{"compound": "Ge8Te7S", "space_group": "R3m", "method": "r2SCAN+rVV10", "lattice thermal conductivity in its best direction at 300 K by the Boltzmann equation in r2SCAN [W/(m K)]": 2.13}
{"compound": "Cu2CdSnTe2Se2", "space_group": "C2", "system": "temperature: 300", "method": "DFT (r2SCAN)", "remark": "without scattering by electrons", "lattice thermal conductivity in its best direction at 300 K by the Boltzmann equation in r2SCAN [W/(m K)]": 4.19, "mean lattice thermal conductivity with one isotope of each element at 300 K by the Boltzmann equation in r2SCAN [W/(m K)]": 4.10, "lattice thermal conductivity along a at 300 K by the Boltzmann equation in r2SCAN [W/(m K)]": 3.88, "lattice thermal conductivity along b at 300 K by the Boltzmann equation in r2SCAN [W/(m K)]": 4.19, "lattice thermal conductivity along c at 300 K by the Boltzmann equation in r2SCAN [W/(m K)]": 4.19}
{"compound": "chalcopyrite ZnSiN₂", "system": "temperature: 300", "method": "DFT (r2SCAN)", "lattice thermal conductivity in its best direction at 300 K by the Boltzmann equation in r2SCAN [W/(m K)]": 57.87, "mean lattice thermal conductivity with one isotope of each element at 300 K by the Boltzmann equation in r2SCAN [W/(m K)]": 56.66, "share of the heat-carrying phonons' scattering that is by four-phonon collisions at 300 K by the Boltzmann equation in r2SCAN [%]": 3.7, "free path beyond which half of the heat is carried at 300 K by the Boltzmann equation in r2SCAN [nm]": 635.5, "lattice thermal conductivity along a at 300 K by the Boltzmann equation in r2SCAN [W/(m K)]": 52.26, "lattice thermal conductivity along b at 300 K by the Boltzmann equation in r2SCAN [W/(m K)]": 52.26}
{"compound": "Y2GeO5", "space_group": "C2/c", "system": "temperature: 300", "method": "DFT (r2SCAN)", "lattice thermal conductivity in its best direction at 300 K by the Boltzmann equation in r2SCAN [W/(m K)]": 3.36, "mean lattice thermal conductivity with one isotope of each element at 300 K by the Boltzmann equation in r2SCAN [W/(m K)]": 3.23, "share of the heat-carrying phonons' scattering that is by four-phonon collisions at 300 K by the Boltzmann equation in r2SCAN [%]": 8.2, "free path beyond which half of the heat is carried at 300 K by the Boltzmann equation in r2SCAN [nm]": 21.2, "lattice thermal conductivity along a at 300 K by the Boltzmann equation in r2SCAN [W/(m K)]": 3.28, "lattice thermal conductivity along b at 300 K by the Boltzmann equation in r2SCAN [W/(m K)]": 3.36}
{"compound": "KMgAs", "space_group": "P4/nmm", "method": "DFT (r2SCAN)", "lattice thermal conductivity in its best direction at 300 K by the Boltzmann equation in r2SCAN [W/(m K)]": 5.76}
{"compound": "Li2HgSiTe4", "space_group": "I-42m", "method": "DFT (r2SCAN)", "lattice thermal conductivity in its best direction at 300 K by the Boltzmann equation in r2SCAN [W/(m K)]": 1.71}
{"compound": "RaAl(BO₃)F₂", "space_group": "P6̄2c, No. 190", "method": "DFT (r2SCAN)", "lattice thermal conductivity in its best direction at 300 K by the Boltzmann equation in r2SCAN [W/(m K)]": 3.51}
{"compound": "Ba₃(BO₃)P", "space_group": "P6₃/mmc, No. 194", "method": "DFT (r2SCAN)", "lattice thermal conductivity in its best direction at 300 K by the Boltzmann equation in r2SCAN [W/(m K)]": 1.84}